Simulation summary

With PBEsol on HSE06 geometries, we obtain for Rh on Zn's site in wurtzite ZnO (P63mc) (charge +2, spin 1/2, about Cs symmetry) an integrated spin density summed over all O sites of 0.38 electrons, an integrated spin density summed over all Rh sites of 0.56 electrons and an integrated spin density summed over all Zn sites of 0.05 electrons.
Calculations on diffusion of interstitial magnesium in zinc-blende aluminium arsenide (F-43m) (path: the lowest for long-range travel, charge +2) with DFT-r2SCAN (remark: not checked against measurements) yield an activation barrier for hopping of 1.07 eV, a migration volume (positive if pressure raises the barrier) of 3.2 Å³, a strain derivative of the migration barrier for biaxial strain in the (001) plane (tensile positive) of -16 meV/%, a (∂Em/∂ε)_min over orientations, uniaxial stress along [110], tension positive of -25 meV/% and a max. dE_m/dε over orientations (uniaxial stress ∥ [110], tensile ε > 0) of 9 meV/%.
With r²SCAN ΔSCF on r²SCAN+rVV10 geometries, we obtain for an O atom (in O3Ru; bonded to Ru, and to In of the surface) of reacted RuO4 (split into O3Ru (on In and P) and O (on In and P)) on pristine InP(110) (coverage = 0.68/nm2) (remark: not checked against measurements; other products may be lower) an initial-state component of the O 1s binding energy shift with respect to O bound to Ru in gaseous RuO4 of -1.52 eV.
With DLPNO-CCSD(T)/CBS//B3LYP-D4 plus ωB97M-V/SMD solvation, we obtain for Si–H oxidation in SiH2(GeH3)–H (SiGe model cluster) by ClO⁻(aq) (with 3 extra water molecules treated explicitly, 1 mol L⁻¹ etchant, oxidation via a multistep mechanism) (remark: this method missed its lab check; the change with temperature is unreliable; only the oxidant's O transfer was searched, and its Cl transfer may be much faster) a log10(k_Eyring/s⁻¹) per bond at 80 °C with 1 mol/L etchant of -0.4.
Calculations on the gas-phase ion-pair formation e⁻ + TiF3(NMe2) → TiF3⁻ + NMe2⁺ (rearranged) + e⁻ with r²SCAN-D4//ωB97X-D3(BJ) (remark: not checked against measurements) yield a thermodynamic energy threshold E_thr at 0 K of 8.41 eV.
With ωB97M-V//r²SCAN+rVV10, we obtain for the reaction O-H* + SiH2Cl2 → O-SiH2Cl* + HCl (first ligand exchange) on anatase TiO2(001) with a terminal hydroxyl coverage of 4.7 OH/nm² (1.28 nm² simulation cell) (remark: r2SCAN+rVV10 missed its lab check on barriers; other bonds change too; the saddle covers only part of the step) an energy of the transition state above the separated reactants of 0.05 eV and an overall activation energy, largest rise from any state to a later one, with desorption included of 0.57 eV.
Calculations on Ca on Mg's site in MgAl2O4 spinel (Fd-3m) (with the pure elements as reservoirs) with r²SCAN with HSE06 band edges (remark: not checked against measurements) yield a formation energy with the Fermi level at midgap of 0.72 eV and a most stable charge state with the Fermi level at midgap of 0.00 e.
Calculations on the etch step (*O)SiF3 + ClF3(g) → *OClF2 + SiF4(g) (ClF3 breaking the last Si-O back bond; once the site has reacted with 2 HF) on (101)-oriented SiO2 in the alpha-cristobalite phase with 4.9 surface F atoms per nm² (lateral cell size: 1.63 nm²) with HSE06-D3(BJ)//r²SCAN+rVV10 with a ωB97M-V cluster correction (remark: not checked against measurements; a better way to the gas may need less; other bonds change too) yield a desorption energy E_des of the volatile product of 0.25 eV.
Calculations on an O atom (bonded to 3 Ga; 3.61 Å from the defect) at an O vacancy holding one H (charge +1; as H on metal; the missing O was bonded to 1 In and 2 Zn; nearest metals Zn at 1.9 Å, In at 1.9 Å, Zn at 1.9 Å, Ga at 3.5 Å and Ga at 3.7 Å) in amorphous In-Ga-Zn oxide (In:Ga:Zn = 1:2:1) with DFT-r2SCAN (remark: not checked against measurements; a learned potential made the glass; includes a lasting rearrangement of the glass; without the cell's charged background, about 0.2 eV higher per unit of positive charge; with the core hole its sign may differ) yield an initial-state O 1s core-level binding energy shift relative to the O average in the defect-free film of 0.27 eV and an initial-state chemical shift of the O 1s XPS binding energy from the same atom's defect-free value of 0.18 eV.
With DFT-r2SCAN, we obtain for Sn_Ga point defect close to the interface of amorphous Al2O3 on amorphous InGa3Zn2O8 (2.2 Å into the amorphous InGa3Zn2O8 from interface 1, at a site bonded to 4 O, Fermi level at the VBM of amorphous InGa3Zn2O8, against grey Sn and α-Ga) (remark: one site in one model; not checked against measurements) a formation energy, charge state +1 of -0.66 eV.
Calculations on a Zn atom (bonded to 4 O; 2.27 Å from the defect) at interstitial H (charge +1; as a hydroxyl; nearest metals Zn at 2.3 Å, Zn at 2.4 Å, Zn at 2.5 Å, In at 2.6 Å and Zn at 2.7 Å) in amorphous InZnO_x (In/Zn = 1/2) with DFT-r2SCAN (remark: not checked against measurements; a learned potential made the glass; includes a lasting rearrangement of the glass; without the cell's charged background, about 0.2 eV higher per unit of positive charge; with the core hole its sign may differ) yield an initial-state Zn 1s core-level binding energy shift relative to the Zn average in the defect-free film of 0.17 eV and an initial-state chemical shift of the Zn 1s XPS binding energy from the same atom's defect-free value of -0.05 eV.
Calculations on the tantalum–yttrium complex (TaHf–YHf) in ordered Hf0.5Zr0.5O2 (Pc) (ordered alloy, ground-state structure in each charge state) with DFT-HSE06 (remark: the supercell may bias an open shell's anisotropy; not checked against measurements) yield a formation energy change ΔE_form at the VBM for defect charge -1 and a -1.5% hydrostatic change in cell volume of 108 meV, a formation energy change ΔE_form at the VBM for defect charge -1 and a +1.5% hydrostatic change in cell volume of -96 meV, a ΔE_form (-2% biaxial strain, (001) plane, q = -1, EF at VBM) of 148 meV, a ΔE_form (+2% biaxial strain, (001) plane, q = -1, EF at VBM) of -141 meV, a strain-induced shift in formation energy for charge state q = -1 with EF at the valence band maximum, uniaxial stress along [100], ε = -1% of 2 meV and a strain-induced shift in formation energy for charge state q = -1 with EF at the valence band maximum, uniaxial stress along [100], ε = +1% of -1 meV.
Calculations on the phosphorus–oxygen complex (P_Si–O_i) in β-trisilicon tetranitride (net magnetization 1 μB (q = 0), 0 μB (q = -1)) with DFT-HSE06 (remark: it has rearranged away from the named sites) yield a mass-weighted displacement ΔQ between charge states 0 and -1 of 1.12 amu^½ Å and a largest shift in atomic position between the relaxed 0 and -1 charge states of 0.11 Å.
Calculations on wurtzite BeO with Zn on 25% of the cation sites (stress-free, one quasi-random Be36Zn12O48 cell) with r²SCAN+rVV10 yield an effective coordination number of Be of 3.9, a d_mean(Be), bond length of 1.665 Å, an effective coordination number of Zn of 4.0, a d_mean(Zn), bond length of 1.924 Å, an effective coordination number of O of 3.5 and a d_mean(O), bond length of 1.690 Å.
With DFT-r2SCAN, we obtain for a Zn atom (bonded to 4 O; 3.81 Å from the defect) at an O vacancy (charge 0; the missing O was bonded to 2 Ga and 1 Zn; nearest metals Ga at 1.7 Å, Zn at 1.7 Å, Ga at 2.4 Å, Ga at 3.2 Å and Ga at 3.5 Å) in amorphous GaZnO_x (Ga/Zn = 2/1) (remark: not checked against measurements; a learned potential made the glass; with the core hole its sign may differ) an initial-state Zn 1s core-level binding energy shift relative to the Zn average in the defect-free film of 0.11 eV and an initial-state chemical shift of the Zn 1s XPS binding energy from the same atom's defect-free value of 0.05 eV.
With r²SCAN + T-matrix and Boltzmann transport, we obtain for a manganese-on-gallium substitution (MnGa) in α-gallium sesquioxide (R-3c) (charge state +1, 3 unpaired electrons, free-carrier scattering neglected, directionally averaged) (remark: this method missed its lab check on dopants that give free carriers; the defect's scattering is probably a little low; leaves out scattering by the defect's spin or reorientation) a κL at 300 K with 1 × 10¹⁷ defects/cm³ of 16.3 W m-1 K-1, a 300 K lattice thermal conductivity at a defect density of 1E18 cm-3 of 16.3 W m-1 K-1, a phononic thermal conductivity at 300 K with 1 × 10¹⁹ defects per cubic centimetre of 16.3 W m-1 K-1, a lattice thermal conductivity κL (300 K, 1e20 defects/cm³) of 15.8 W m-1 K-1 and a lattice thermal conductivity κL (300 K, 1e21 defects/cm³) of 12.7 W m-1 K-1.
Calculations on the hydrogen–hydrogen complex (H_i–H_i) in c-boron nitride (charge +1, spin 1/2, about C3v symmetry, nucleus: N with 4 B at 1.51 to 1.58 Å, 2.01 Å from the atom with the most spin, mean of 3 alike) with DFT-HSE06 (remark: this charge is never the stable one) yield a l = 1 component of the spin population in the atom's PAW sphere of 0.024 electrons.
Calculations on the fluorine–scandium complex (FC–ScSi) in 4H-carborundum (4H polytype, charge -1, spin 1/2, on the hexagonal site of Si and the quasi-cubic site of C, about Cs symmetry, nucleus: Si with 4 C at 1.88 to 1.90 Å, 5.18 Å from the atom with the most spin, mean of 2 alike) with DD-PBE0 on HSE06 geometries yield an atomic spin population (Voronoi partitioning) of 0.021 electrons.
With DFT-r2SCAN, we obtain for an extra B atom in amorphous Ti42Si8N50 (in one cell, at the most stable site, with nearby atoms N 1.43, N 1.46, Si 2.06, Ti 2.39, Ti 2.76 Å away) (remark: a most stable site has a host atom moved to another place, and a lower one may have been missed; a learned potential made the glass) a B vib. freq. (lowest of 3, fixed host) of 506 cm⁻¹, a B vibrational frequency (host atoms fixed, middle of three modes) of 810 cm⁻¹ and an ω_max of the three B vibrational modes in the frozen-host approximation of 962 cm⁻¹.
With r²SCAN on HSE06 geometries, we obtain for the oxygen–silicon complex (OAs–SiGa) in zinc-blende gallium monoarsenide (charge -1, spin 1/2, about Cs symmetry, nucleus: Ga with 4 As at 2.46 to 2.48 Å, 4.48 Å from the atom with the most spin, mean of 2 alike) (remark: this charge is never the stable one; the isotropic part lacks core polarization; in a test radical the isotropic part was over 25% off the all-electron value) a ⁶⁹Ga isotropic hyperfine coupling of 171 MHz and a dipolar hyperfine coupling T(⁶⁹Ga) (A∥ = A_iso + 2T) of 6.19 MHz.
With scalar-relativistic r²SCAN, we obtain for the Os–Ir pair (neutral atoms, isolated) (lowest electronic state located, positive if the negative end points away from Ir) an electric dipole moment μ(r = 0.45 Å) of -0.50 D, an electric dipole moment μ(r = 0.5 Å) of -0.49 D, an electric dipole moment μ(r = 0.6 Å) of -0.96 D, an electric dipole moment μ(r = 0.7 Å) of 0.16 D, an electric dipole moment μ(r = 0.8 Å) of -1.17 D and an electric dipole moment μ(r = 0.9 Å) of -0.82 D.
With DFT-r2SCAN, we obtain for an In atom (neighbours O at 2.05, 2.11, 2.14, 2.14, 2.25 and 2.48 Å; nearest metal Ga at 3.11 Å) in amorphous InGaO_x (In/Ga = 1/5) (defect-free, melt-quenched sample 6) (remark: not checked against measurements; a learned potential made the glass) an initial-state In 1s core-level binding energy shift relative to the In average in the defect-free film of 0.04 eV.
Calculations on the reaction cyclo[C(CH3)(SiCl3)CHCHCHCH]* → (MeCp)* + SiCl3* on Sc/Si-terminated ScSi(010) (axes c < a < b) with r²SCAN+rVV10//rev-vdW-DF2 (remark: not checked against measurements) yield a reaction energy relative to isolated adsorbed species, without coadsorbate interactions of -2.96 eV.
Calculations on the magnesium–vacancy complex (MgSc–VSc) in cubic scandium sesquioxide (Ia-3) (global-minimum configuration found for each charge state) with DFT-HSE06 (remark: the spin is unsure; the supercell may bias an open shell's anisotropy; its two charges lie on unlike sites or axes; not checked against measurements) yield a thermodynamic transition level ε(0/-1) relative to the valence band maximum at a hydrostatic volumetric strain of -1.5% of 1.393 eV, a thermodynamic transition level ε(0/-1) relative to the valence band maximum at a hydrostatic volumetric strain of +1.5% of 1.394 eV, a (0/-1) transition level above the valence band maximum under -2% biaxial (001) in-plane strain, for the lowest-energy orientation of 1.286 eV, a (0/-1) transition level above the valence band maximum under +2% biaxial (001) in-plane strain, for the lowest-energy orientation of 1.278 eV, a CTL (0/-1) from the valence band edge at -1% strain, [110] uniaxial loading, most favourable orientation of 1.373 eV and a CTL (0/-1) from the valence band edge at +1% strain, [110] uniaxial loading, most favourable orientation of 1.384 eV.
With DFT-PBEsol, we obtain for an isolated Al atom on a single WSe2 layer (remark: the same calculation in r2SCAN+rVV10 missed its lab check on metal adatoms; the program warned about an electronic state) an E_ads (vs. isolated atom, negative = bound) of -1.244 eV.
Calculations on the fluorine–hydrogen complex (F_O–H_i) in o-hafnium(IV) oxide (Pca2_1) (charge -2, at a 3-fold site of O, C1 symmetry, local vibrational mode: the 2nd highest of 3) with DFT-r2SCAN yield a H→D isotope shift of the defect's harmonic vibrational frequency of -368.4 cm⁻¹ and a harmonic frequency ratio r = ω(H)/ω(D) for deuterium substitution of the defect's hydrogen of 1.386.
With DFT-PBEsol, we obtain for one adsorbed tantalum atom at a step with a triangular microfacet (B type) on the (0001) surface of hafnium (remark: the same calculation in r2SCAN+rVV10 missed its lab check on metal adatoms; one such structure, met by chance) an E_ads relative to the isolated atom, incorporated or surface-restructured configuration of -8.122 eV.
With DFT-r2SCAN, we obtain for Os solute in AlSc (Pm-3m) (rich limits from the elemental reference phases or the onset of spontaneous vacancy formation, neglecting secondary compound phases) (remark: this method missed its lab check; this route is in doubt) a Sc-rich equilibrium activation enthalpy of diffusion via V_Sc, with its most stable site as the zero of energy of 5.10 eV and an equilibrium activation energy for diffusion by the Sc vacancy mechanism, relative to its most stable site (Al-rich limit) of 2.15 eV.
With rev-vdW-DF2, we obtain for Co3 cluster adsorbed on clean alpha-MoO3(010) (best structure from the search, no reaction with the substrate) (remark: the same calculation in r2SCAN+rVV10 missed its lab check; an atom lies within the surface; includes the cost of raising sunken adatoms to the surface) an Eb = [n E_adatom/slab − E_cluster/slab − (n − 1) E_slab]/n of -0.48 eV.
With DFT-r2SCAN, we obtain for Ag on the Be site in bromellite (beryllia) a QTAIM charge of the Ag atom with the defect in the +2 charge state of 1.27 e, a QTAIM charge of the Ag atom with the defect in the +1 charge state of 1.15 e, a QTAIM charge of the Ag atom with the defect in the 0 charge state of 0.91 e, a QTAIM charge of the Ag atom with the defect in the -1 charge state of 0.55 e and a QTAIM charge of the Ag atom with the defect in the -3 charge state of -0.68 e.
Calculations on a surface Si atom (bonded to H and 2 Si, and to C of the adsorbate; 1.6 Å below the adsorbate-free surface's top heavy atom) beside reacted HCOOH (inserted into a surface Si-Si bond) on Si(100)-(2×1), with one NH2 and one H on each dimer, and every NH2 on the same side of the row (coverage 0.85 per nm²) with r²SCAN+rVV10 (remark: other products may be lower) yield a silicon–hydrogen bond length of 1.50 Å, a length of the shortest silicon–silicon bond of 2.34 Å, a d_max(Si–Si) of 2.35 Å and a length of the Si-C bond to the adsorbed species of 1.95 Å.
Calculations on ZnO:La with compensating cation vacancies, layered hexagonal with the layers fixed flat, cation-site fractions 8.33% La and 4.17% vacant (zero stress, one Zn42La4O48 special quasirandom structure (SQS)) with r²SCAN+rVV10 (remark: not checked against measurements) yield an a lattice parameter of 3.442 Å and a cell parameter c of 4.579 Å.